r²SCAN gives Cr2S3 (space group P-31c) (at 300 K) a lattice contribution to the thermal conductivity of 14 W/m-K, a monoisotopic lattice thermal conductivity of 14 W/m-K, a lattice thermal conductivity including grain-boundary scattering (100 nm grains) of 7.4 W/m-K, a phonon thermal diffusivity D$_{ph}$ of 6.5 mm²/s, a C$_V$ of 2.10 MJ/(m³ K) and a heat-capacity-weighted anharmonic linewidth-to-frequency ratio in percent of 0.54. Measurements on Cr2S3 (phase not stated) find a thermal conductivity of 2.43 W/(m K).